1. Mo2 Ti1 (I4/mmm): G0W0@r2SCAN G0W0 electron lifetime at 2 eV 10.9 fs, inelastic mean free path of electrons at 2 eV from one-shot GW 5.6 nm, inelastic mean free path of electrons at 5 eV from one-shot GW 1.0 nm, G0W0 hole lifetime at 2 eV 5.1 fs, hot-hole inelastic mean free path λh at 2 eV from one-shot GW 1.4 nm